Formula & Space group & Theory & Energy of mixing from SnSiO4 and SnGeO4 in the P2 structure [meV/atom] \\
\hline
Sn3SiGe2O12 & P2 & PBE & 5.812 \\